DFT results

r2SCAN+rVV10 gives Ba2RhCu (space group P63/mmc) a minimum Rh–Cu interatomic distance of 2.52 Å and a minimum Ba–Rh interatomic distance of 3.24 Å. DFT (r2SCAN) gives HfTa2N (space group P4/nmm) an imaginary part of the dielectric constant due to interband transitions at 3 eV of 10 and an imaginary part of the dielectric constant due to interband transitions at 5 eV of 9.3. r2SCAN+rVV10 shifted to the HSE06 gap predicts that Rb3CaMg2Br9 (space group P-3m1) has a long-wavelength limit of the optical refractive index n_∞ of 1.76, an ε_∞ of 3.10, a refractive index at 589 nm of 1.79, an optical anisotropy Δn in the long-wavelength limit of 0.001, a birefringence (λ = 589 nm) of 0.001 and a V_d of 34. r2SCAN+U predicts that dwornikite (NiSO4·H2O) has a bulk-to-shear modulus ratio of 2.02, a longitudinal acoustic velocity of 5.82 km s⁻¹, a shear-wave speed c_s of 3.18 km s⁻¹, an average sound speed v_avg of 3.55 km s⁻¹, a Debye temperature θ_D of 498 K and a minimum lattice contribution to the thermal conductivity of 1.5 W/m·K.